Calculated properties

formula, space group, theory, result
Eu2I3Br, Pmc2_1, r2SCAN+rVV10, density 6.13 g/cm^3; energy above the convex hull of competing phases 18 meV/atom; cohesive energy 3.74 eV/atom
Rb3NiF7, P4/mbm, r2SCAN, formation energy -2.56 eV/atom